DFT results

When YBiTe6 [Amm2] is calculated with r2SCAN+rVV10, the mass density is 7.20 g cm⁻³, the ΔE vs. competing phases is 54 meV atom⁻¹, the crystal binding energy relative to isolated atoms is 3.31 eV atom⁻¹ and the density of states at the Fermi level is 0.29 per eV per atom.
When Na2PdAs [Cmcm] is calculated with r2SCAN+rVV10, the mass density is 4.52 g cm⁻³, the crystal binding energy relative to isolated atoms is 2.91 eV atom⁻¹ and the density of states at the Fermi level is 0.566 per eV per atom.
We ran r2SCAN+rVV10 on Zr5RuSn2 [I4/mcm] and found that its mass density is 7.60 g cm⁻³, its ΔE vs. competing phases is 76 meV atom⁻¹, its crystal binding energy relative to isolated atoms is 5.99 eV atom⁻¹ and its density of states at the Fermi level is 0.84 per eV per atom.
We ran r2SCAN meta-GGA on Zr6OsPb2 [Cmcm] and found that its mass density is 9.69 g cm⁻³, its ΔE vs. competing phases is 124 meV atom⁻¹, its crystal binding energy relative to isolated atoms is 5.56 eV atom⁻¹ and its density of states at the Fermi level is 0.77 per eV per atom.
We ran r2SCAN meta-GGA on caesium tellurite [P-3] and found that its mass density is 4.59 g cm⁻³, its ΔE vs. competing phases is -122 meV atom⁻¹ and its crystal binding energy relative to isolated atoms is 3.64 eV atom⁻¹.
We ran r2SCAN meta-GGA on TlPbBi [P-6m2] and found that its mass density is 10.77 g cm⁻³, its crystal binding energy relative to isolated atoms is 2.41 eV atom⁻¹ and its density of states at the Fermi level is 0.45 per eV per atom.
We ran optB86b-vdW on PbGe2Br3Cl3 [P1] and found that its mass density is 4.39 g cm⁻³.
We ran r2SCAN meta-GGA on Rb2LiAlF6 [Pmm2] and found that its mass density is 3.86 g cm⁻³ and its crystal binding energy relative to isolated atoms is 4.64 eV atom⁻¹.
Experiment gives BaTa2O6 (hexagonal, P6/mmm) a density of 7.65 g/cm³ (experimental density). When barium metatantalate [Pbam] is calculated with r2SCAN meta-GGA, the mass density is 7.93 g cm⁻³, the ΔE vs. competing phases is -47 meV atom⁻¹ and the crystal binding energy relative to isolated atoms is 7.17 eV atom⁻¹.
We ran r2SCAN meta-GGA on Li19Nb3Rh2Te5 [P4mm] and found that its mass density is 3.47 g cm⁻³, its ΔE vs. competing phases is 26 meV atom⁻¹, its crystal binding energy relative to isolated atoms is 3.13 eV atom⁻¹ and its density of states at the Fermi level is 0.26 per eV per atom.
When LiAlGeSe4 [I-4] is calculated with r2SCAN+rVV10, the mass density is 4.16 g cm⁻³, the ΔE vs. competing phases is 43 meV atom⁻¹ and the crystal binding energy relative to isolated atoms is 3.69 eV atom⁻¹.
When RhBe2 (phase not stated) is measured, the density is 6.775 g/cm³ (X-ray density). We ran r2SCAN meta-GGA on RhBe2 [I4/mmm] and found that its mass density is 6.79 g cm⁻³, its ΔE vs. competing phases is 53 meV atom⁻¹, its crystal binding energy relative to isolated atoms is 4.88 eV atom⁻¹ and its density of states at the Fermi level is 0.19 per eV per atom.
When CdSn4Te5 [I4/m] is calculated with r2SCAN meta-GGA, the mass density is 6.48 g cm⁻³, the ΔE vs. competing phases is 38 meV atom⁻¹, the crystal binding energy relative to isolated atoms is 2.83 eV atom⁻¹ and the density of states at the Fermi level is 0.06 per eV per atom.
When Cd2PtTe2Br4 [R-3m] is calculated with vdW-DF3-opt2, the mass density is 6.46 g cm⁻³.
We ran r2SCAN meta-GGA on Nb6SnSb [Pm-3] and found that its mass density is 8.93 g cm⁻³, its ΔE vs. competing phases is -2 meV atom⁻¹, its crystal binding energy relative to isolated atoms is 5.85 eV atom⁻¹ and its density of states at the Fermi level is 1.11 per eV per atom.
When NaVWO6 [P1] is calculated with DFT-LDA, the mass density is 5.70 g cm⁻³.
When Li4PdPt3H4 [P4/mmm] is calculated with vdW-DF-cx, the mass density is 10.33 g cm⁻³, the ΔE vs. competing phases is 30 meV atom⁻¹ and the density of states at the Fermi level is 0.21 per eV per atom.
Measurements on Th2SbN2 (I4/mmm) find a density of 9.17 g/cm³ (U2N2Sb type, X-ray density). We ran DFT (PBE) on Th2SbN2 [I4/mmm] and found that its mass density is 8.92 g cm⁻³, its ΔE vs. competing phases is -176 meV atom⁻¹, its crystal binding energy relative to isolated atoms is 6.68 eV atom⁻¹ and its density of states at the Fermi level is 0.18 per eV per atom.
When LaAgSe2 [P21/c] is calculated with r2SCAN meta-GGA, the mass density is 6.60 g cm⁻³, the ΔE vs. competing phases is -14 meV atom⁻¹ and the crystal binding energy relative to isolated atoms is 4.50 eV atom⁻¹.
When Ba2HfTiO6 [P4mm] is calculated with r2SCAN meta-GGA, the mass density is 7.19 g cm⁻³, the ΔE vs. competing phases is 2 meV atom⁻¹ and the crystal binding energy relative to isolated atoms is 6.75 eV atom⁻¹.
We ran r2SCAN meta-GGA on TiGeO4 [I41md] and found that its mass density is 5.17 g cm⁻³, its ΔE vs. competing phases is 50 meV atom⁻¹ and its crystal binding energy relative to isolated atoms is 5.84 eV atom⁻¹.
We ran r2SCAN+rVV10 on Th2RuSi3 [Imm2] and found that its mass density is 8.80 g cm⁻³, its ΔE vs. competing phases is 51 meV atom⁻¹, its crystal binding energy relative to isolated atoms is 6.48 eV atom⁻¹ and its density of states at the Fermi level is 0.45 per eV per atom.
In the lab, TlSe (tetragonal, I4/mcm) shows a density of 8.15 g/cm³. We ran r2SCAN meta-GGA on thallium monoselenide [Pm-3m] and found that its mass density is 9.13 g cm⁻³, its ΔE vs. competing phases is 248 meV atom⁻¹, its crystal binding energy relative to isolated atoms is 2.43 eV atom⁻¹ and its density of states at the Fermi level is 0.96 per eV per atom.
We ran r2SCAN meta-GGA on double perovskite Ba2CdWO6 and found that its mass density is 7.57 g cm⁻³, its ΔE vs. competing phases is -30 meV atom⁻¹ and its crystal binding energy relative to isolated atoms is 5.66 eV atom⁻¹.